Computed values

Within r²SCAN on r²SCAN+rVV10 geometries, a surface Ru atom (bonded to 2 H and 9 Ru, and to C of the adsorbate; level with the adsorbate-free surface's top heavy atom; one of 3 alike) beside intact adsorbed CH2 on Ru(0001) surface with a monolayer of hydrogen adsorbed at fcc hollow sites (θ = 0.99 nm⁻²) (remark: a bond of the surface opens) is found to have a Bader charge on Ru in the ground state of 0.23 e and an atoms-in-molecules (AIM) charge on Ru with the core vacancy present and its charge counted of -0.09 e.